Computed values

With MACE-MPA-0 (machine-learned potential), we obtain for a neutral Te vacancy defect (v(Te)) (site 1 of 2) in Pb8S3SeTe4 (R-3m, rhombohedral) (32 atoms per supercell, pure elements as reference) a formation energy of 1.79 eV.
With HSE06+D3(BJ), we obtain for PtSnHfS2Se4 (Cm, monoclinic) (remark: doubtful: it includes the strain energy of another functional's geometry) a Sn2PtS2Se4–Hf2PtS2Se4 mixing energy (Cm endmembers as reference) of 7.904 meV atom⁻¹.
With HSE, we obtain for the (110) Cu2PdY3 surface (P4/mmm, tetragonal) (slab thickness = 9.7 Å) (remark: doubtful: it includes the strain energy of another functional's geometry) a γ_surf of 1.05 J m-2.
Calculations on K replacing vanadium (K(V)) (9-fold site) in beta-vanadium pentoxide (sublattice concentration 1/8) with BEEF-vdW yield a total spin moment per cell of 2 μB and a highest spin magnetic moment among all atomic sites of 0.776 μB.
With r²SCAN+rVV10, we obtain for Pb replacing Al (Pb(Al)) in AlIn2PSb2 (I-4m2, tetragonal) (sublattice concentration 1/5) (remark: doubtful) a substitutional energy of 1.29 eV.
Calculations on a neutral B antisite on the As site (B(As)) (site 2 of 6) in GaBAs2 (P3m1, trigonal) (calculated in a cell of 48 atoms) with HSE yield a calculated largest energy gap near the Fermi level of 0.863 eV and a calculated highest occupied to lowest unoccupied eigenvalue gap of 0.000 eV.
With GGA-PBEsol, we obtain for a thin (001)-oriented layer of Pt3RhNb (~8 Å thick ({110} of the parent tetragonal lattice), outermost Nb replaced by Ti) an average nearest-neighbor distance of 2.616 Å, a height difference Δz between the highest and lowest atoms of 5.672 Å and a nearest-neighbor distance between a substituted site and the rest of the film of 2.560 Å.
With GGA-PBEsol, we obtain for a neutral Pd-on-Pt antisite (3-fold site) in Pt2Pd4GeSi2 (P1) (27-atom cell, from the pure elements) a formation energy of -0.23 eV.
Calculations on MnPtFe10 (P1) with GGA-PBEsol (remark: doubtful) yield a density of states within about 0.4 eV of the Fermi energy of 1.162 states/eV per atom, an electron spin polarization in an energy window around E_F of 5.17 %, a highest spin magnetic moment among all atomic sites of 1.149 μB and a MnFe5–PtFe5 mixing energy (Cm endmembers as reference) of 14.78 meV atom⁻¹.
With rVV10, we obtain for As replacing Se (As(Se)) (site 3 of 4) in Mo3TaS4Se4 (P1, triclinic) (sublattice concentration 1/8) a substitutional energy of 1.36 eV.
With HSE, we obtain for Pb replacing Au (Pb(Au)) (site 2 of 3) in Au3ScO6 (P-1, triclinic) (Pb doping level: 11.1%) a calculated largest energy gap near the Fermi level of 1.048 eV and a calculated highest occupied to lowest unoccupied eigenvalue gap of 0.000 eV.
With BLYP, we obtain for Sn replacing Al (Sn(Al)) (14-fold site) in Al2Fe (Fd-3m, cubic) (sublattice concentration 1/16) a density of states within about 0.4 eV of the Fermi energy of 0.649 states/eV per atom, a total spin moment per cell of 0.009 μB and a highest spin magnetic moment among all atomic sites of 0.004 μB.
Calculations on Cd2Cu2Cs2SeS3 (Cm, monoclinic) with PET-OMAD-S (machine-learned potential) yield a ΔE_f of -0.70 eV per atom.
Calculations on the (110) PtIrW2 surface (P4/mmm, tetragonal) (slab thickness = 9.6 Å) with HSE12s yield an electron work function of 4.78 eV.
Calculations on the (110) Ni2Zr2GeSb surface (I-42d, tetragonal) (slab thickness = 6.3 Å) with HISS yield a density of states within about 0.2 eV of the Fermi energy of 0.214 states/eV per atom.
With rMS-RPBEl, we obtain for the (010) surface of Ba6PtAs2 (C2/m) (4.6 Å film) an EA of 1.91 eV.